We ran ωB97M-V//r2SCAN+rVV10 on AlMe3 adsorbed on fluorinated α-Al2O3(0001), with 5.1 terminal F and 5.1 bridging F per nm² (coverage 0.73 per nm², reacted: split into AlC2H6 (on F) and CH3 (on Al), 1 Al-C bond opened) (remark: not checked against measurements; counts from the monomer, though the vapour can be largely dimers; other products may be lower) and found that its reactive adsorption energy from the gas (negative if exothermic) is -2.39 eV.